InSb2Se, 2D sheet, two layers, parallel, Sb over In by HSE06+D3(BJ) (remark: doubtful) -> vacuum work function 5.38 eV